| Crystal | System | Method | Remark | Result |
|---|---|---|---|---|
| reaction AlH(iPr-amd)* → AlH* + iPr-amd* on Al/Co-terminated CoAl(110) | iPr-amd: N,N'-diisopropylacetamidinate | optB88-vdW//rev-vdW-DF2 | this method puts whole depositions too far uphill | reaction energy for separately adsorbed reactants and products 1.18 eV |
| the reaction MoOF3* → MoF3* + O* on Mo(111) | - | rev-vdW-DF2 | this method puts whole depositions too far uphill | reaction energy for separately adsorbed reactants and products -0.40 eV |
| bare W(110) | reaction HBpin → C6H12BO2* + H* (by C-H scission; HBpin = pinacolborane), 1.13 nm² cell | rev-vdW-DF2//r2SCAN+rVV10 | not checked against measurements | ΔE_r for forming the adsorbed products from the non-interacting reactants -2.22 eV |
| methylated amorphous SiO₂ as a model for SiOCH, with 2.8 Si–CH₃ nm⁻² and 1.4 OH nm⁻² | reaction OH* + BuPO3H2 → O2P(OH)Bu* + H2O (BuPO3H2 = butylphosphonic acid), 1.45 nm² surface unit cell | optB88-vdW//r2SCAN+rVV10 | not checked against measurements; one patch of a glass that a learned potential made; the slab may have a lower form | ΔE_r for forming the adsorbed products from the non-interacting reactants -0.97 eV; reaction energy between isolated reactants and isolated products -0.45 eV; E(separated products) − E(separated reactants), with the surface annealed -0.55 eV; E_des of the gaseous product 0.53 eV |
| Co(CO)₃* → Co(CO)₂* + CO* on Si-terminated CoSi₂(111) with 16.1 preadsorbed Si atoms/nm² | 1.12 nm² surface supercell | optB88-vdW//rev-vdW-DF2 | this method puts whole depositions too far uphill | reaction energy for separately adsorbed reactants and products -0.03 eV |
| H₂* + F* → HF* + H* on RhAl (110), mixed Al–Rh terminated surface | - | RPBE//rev-vdW-DF2 | not checked against measurements | reaction energy for separately adsorbed reactants and products 0.46 eV |
| clean C54-TiSi₂(001) surface | reaction [C4H10O3P]H* + Hf(NMe2)4 → [C4H10O3P]Hf(NMe2)3* + HNMe2 (Hf(NMe2)4 = tetrakis(dimethylamido)hafnium) at a full inhibitor layer of butylphosphonic acid (bound by BuPO3H2 → PC4H10O3* + H*; 3.8 per nm²), 1.57 nm² surface unit cell | r2SCAN+rVV10 | not checked against measurements; other bonds change too; the slab has a lower form | ΔE_r for forming the adsorbed products from the non-interacting reactants -1.36 eV; reaction energy between isolated reactants and isolated products -0.38 eV |
| the reaction MoOCl4* + H* → MoOCl3* + HCl* on Si-terminated Mo5Si3(110) | - | RPBE//rev-vdW-DF2 | this method puts whole depositions too far uphill; a bond is so stretched that an adsorbate may be little more than its pieces | reaction energy for separately adsorbed reactants and products 0.37 eV |